First-principles data

rev-vdW-DF2 gives Ge₄S₃Se (Pm, no. 6) an electron effective mass m* of 0.27 m_0.
PBE gives AlGaO₃ (Cm, no. 8) an electron effective mass m* of 0.31 m_0.
PBEsol gives CaO₆PbSrTi (I4̄, no. 82) (-1.5% isotropic strain within the (001) plane) an electron effective mass m* of 0.42 m_0.
r2SCAN gives K₅NaSe₃ (P6̄2m, no. 189) an electron effective mass m* of 0.30 m_0.
PBE gives Al2CS (P3m1) (-2.4% biaxial strain in the (11-20) plane) an electron effective mass m* of 0.37 m_0.
PBEsol predicts that KLiNbO₆Ta (R3, no. 146) has an electron effective mass m* of 2.38 m_0.
PBEsol predicts that ZrGeSiO6 (P2) has an electron effective mass m* of 0.74 m_0.
PBEsol predicts that cubic perovskite O₃PbSn (Pm3̄m, no. 221) has an electron effective mass m* of 0.24 m_0.
PBEsol gives GeSiO4 (F-43m) (on the lattice of SnSiO4) an electron effective mass m* of 0.35 m_0.
r2SCAN predicts that GeSc2Se2Te2 (I-4m2) (+2.25% uniaxial strain along [100]) has an electron effective mass m* of 0.41 m_0.
PBE+U predicts that Li₂O₇P₂Pt (Imma, no. 74) has an electron effective mass m* of 2.98 m_0.
PBEsol predicts that C₂SiTi (R3m, no. 160) (remark: doubtful) has an electron effective mass m* of 0.78 m_0.
PBE gives YScLa2O6 (P-3m1) an electron effective mass m* of 0.52 m_0.
PBE predicts that S₈Sn₃Zr (R3̄m, no. 166) has an electron effective mass m* of 0.48 m_0.
PBEsol gives AuNaO₈Re₂ (I4̄, no. 82) (at 1.5 GPa) an electron effective mass m* of 0.72 m_0.
PW91 predicts that GaInLi₂O₄ (P2/m, no. 10) has an electron effective mass m* of 0.36 m_0.
rev-vdW-DF2 predicts that AlB₇P₈ (Pmm2, no. 25) (remark: doubtful: the gap is so narrow that the bands may be inverted) has an electron effective mass m* of 0.31 m_0.
PBE gives Cl₆TeTl₂ (Fm3̄m, no. 225) (uniaxial strain ε = -2% along [001]) an electron effective mass m* of 0.44 m_0.
PBEsol predicts that AsB₃Sb₂ (Imm2, no. 44) (-0.75% isotropic strain within the (001) plane) has an electron effective mass m* of 0.30 m_0.
PBEsol gives BeSeTeZn (P3m1, no. 156) (+3% isotropic strain within the (0001) plane) an electron effective mass m* of 0.24 m_0.
PBEsol predicts that GeO₈Si₂Sn (Cmmm, no. 65) (at 15 GPa) has an electron effective mass m* of 0.34 m_0.
rev-vdW-DF2 gives O₆Sn₅Zn (P4mm, no. 99) an electron effective mass m* of 0.41 m_0.
PBE gives MgHgW2O8 (P2) an electron effective mass m* of 1.67 m_0.
AM05 gives Ga4PAs3 (Cm) an electron effective mass m* of 0.03 m_0. In experiments on GaP0.25As0.75 (alloy, F-43m), the electron mass is 0.15 m_e (5.7e+18 carriers per cm³, 300 K, n-type, reflectivity and Faraday rotation).